Within transition-state theory on RPBE//r2SCAN+rVV10, the reaction O-Sc(C5H5)2* + O3 → O-Sc(C5H5)(C5H5O3)* (oxidant's insertion; following O-H* + ScCp3 → O-Sc(C5H5)2* + CpH; the grafted Sc is bonded to one O and one OH of the surface) on α-cristobalite SiO2(101) with 4.9 single silanols per nm² (1.63 nm² cell) (remark: not checked against measurements; one determinant describes ozone poorly) is found to have a base-10 logarithm of the per-site rate (s⁻¹, per free site) of barrier crossing from the gas at 1 Torr and 100 °C of -2.3, a base-10 logarithm of the per-site rate (s⁻¹, per free site) of barrier crossing from the gas at 1 Torr and 200 °C of -1.6, a base-10 logarithm of the per-site rate (s⁻¹, per free site) of barrier crossing from the gas at 1 Torr and 300 °C of -1.1, a base-10 logarithm of the per-site rate (s⁻¹, per free site) of barrier crossing from the gas at 1 Torr and 400 °C of -0.8, a log10(k/s⁻¹) from the adsorbed state at 100 °C of 6.5 and a log10(k/s⁻¹) from the adsorbed state at 200 °C of 7.7.
Within transition-state theory on HSE06-D3(BJ)//r2SCAN+rVV10, the reaction Ge-H* + AlCl3 → Ge-Cl* + AlHCl2 (ligand's swap with surface hydrogen) on H-terminated Ge(100)-(2×1) with one H per dimer atom (1.28 nm² simulation cell) (remark: not checked against measurements; the products lie above the transition state) is found to have a base-10 logarithm of the per-site rate (s⁻¹, per free site) of barrier crossing from the gas at 1 Torr and 200 °C of 3.3, a base-10 logarithm of the per-site rate (s⁻¹, per free site) of barrier crossing from the gas at 1 Torr and 300 °C of 3.0, a base-10 logarithm of the per-site rate (s⁻¹, per free site) of barrier crossing from the gas at 1 Torr and 400 °C of 2.8, a log10(k/s⁻¹) from the adsorbed state at 100 °C of 1.8, a log10(k/s⁻¹) from the adsorbed state at 200 °C of 4.1 and a log10(k/s⁻¹) from the adsorbed state at 300 °C of 5.6.
Within transition-state theory on rev-vdW-DF2//r2SCAN+rVV10, the reaction Si3H8(g) → Si2H5* + SiH3* (dissociative adsorption) at two neighbouring top atoms (bare Si and bare Si) on H-covered Si(111) surface, apart from the reacting sites (1.15 nm² simulation cell) (remark: r2SCAN+rVV10 missed its lab check on barriers; a lower path may exist) is found to have a base-10 logarithm of the per-site rate (s⁻¹, per free site) of barrier crossing from the gas at 1 Torr and 400 °C of 1.1, a base-10 logarithm of the per-site rate (s⁻¹, per free site) of barrier crossing from the gas at 1 Torr and 600 °C of 1.2, a base-10 logarithm of the per-site rate (s⁻¹, per free site) of barrier crossing from the gas at 1 Torr and 800 °C of 1.3, a base-10 logarithm of the per-site rate (s⁻¹, per free site) of barrier crossing from the gas at 1 Torr and 1000 °C of 1.4, a log10(k/s⁻¹) from the adsorbed state at 400 °C of 8.3 and a log10(k/s⁻¹) from the adsorbed state at 600 °C of 9.3.